At the r2SCAN on HSE06 geometries level, oxygen-site nitrogen complexed with hafnium-site tantalum in m-HfO2 (charge -1, spin 1/2, on the O site with 4 Hf at a mean 2.20 Å, about C1 symmetry, nucleus: O with 3 Hf at 2.14 to 2.22 Å and 1 Ta at 2.18 Å, 2.18 Å from the atom with the most spin) (remark: in a test radical the isotropic part was over 25% off the all-electron value) shows an isotropic ¹⁷O HFCC of -3.37 MHz and a ¹⁷O anisotropic hfi parameter (A∥ − a)/2 of -5.10 MHz.